| Formula | Space group | Method | V/N [Å³ per atom] |
|---|---|---|---|
| FePt$_{5}$ | Cmmm | EAM (force field) | 14.3 |